DFT results

Ag$_4$Al$_3$GaTe$_8$ [Cm], -1.5% uniaxial strain parallel to [001]; r²SCAN; volume: 31 Å³ per atom
PtCo3Al4 [P4/mmm]; GGA-PBEsol; lowest optical phonon at the zone centre (negative if imaginary): 69.47 cm⁻¹
Y$_4$AgAl$_3$ [Pmm2]; r²SCAN; density of states within about 0.2 eV of the Fermi level: 0.869 states/eV per atom
BaH$_4$O$_2$Br$_2$ [C2/m]; GGA-PBEsol; density: 2.624 g/cm³; mean distance to the nearest neighbour: 1.458 Å; lattice constant c: 4.877 Å; β of the conventional cell: 115.6 °; mean distance from the Ba site to its 2 nearest neighbours: 2.621 Å [experiment: BaH4O2Br2 (C2/c): density = 3.872 g/cm³]
Ag$_2$AuCu$_5$ [Amm2], at p = 10 GPa; r²SCAN; lattice constant a: 3.734 Å; lattice constant b: 7.320 Å; lattice constant c: 7.583 Å; density: 11.70 g/cm³; mean distance to the nearest neighbour: 2.590 Å; shortest distance from Cu to its first shell of neighbours: 2.565 Å
Ti$_6$Fe$_5$Al [Immm], at p = 4 GPa; OFR2; calculated band gap: 0.0 eV
Co5B2 [C2/c]; vdW-DF; calculated band gap: 0.0 eV
PbNiC2O6 [R-3m], at 2.5 GPa; M05-2X (remark: doubtful: the k-points may have missed a band edge, or a crossing of bands); calculated band gap: 7.6 eV
SrCuTeF [P4/nmm]; evGW@r2SCAN; calculated smallest direct gap: 2.645 eV
Sr$_2$TeBr$_2$ [R-3m]; MACE-MPA-0+D3(BJ) (machine-learned potential) (remark: without LO-TO splitting); top optical phonon: 152 cm⁻¹
MnAgCuAl [F-43m]; LDA; density of states within about 0.2 eV of the Fermi level: 0.348 states/eV per atom; mean Fermi velocity: 7.447 10⁵ m/s; spin polarisation near the Fermi level: -5.33 %; largest spin moment on one atom: 3.327 μB; magnetocrystalline anisotropy (positive for an easy axis): 0.000 meV/atom; magnetocrystalline anisotropy per volume (positive for an easy axis): 0.000 MJ/m³
As2SSe2 [R-3m], -1.2% uniaxial strain along [11-20]; r2SCAN+D3(BJ); volume: 22 Å³ per atom